First-principles data

Task: estimate the DFT (r2SCAN) result for P trapped at a vacancy of Mo in MoSi2 (molybdenum disilicide) [I4/mmm] (phosphorus with 7 Si and 1 Mo in its coordination shell).
Answer: lowest of the three local vibrational mode energies of P (host atoms fixed) 34 meV, P vibrational energy ħω (middle of three modes, frozen host lattice) 35 meV and highest vibrational mode energy ħω of P (host atoms fixed) 41 meV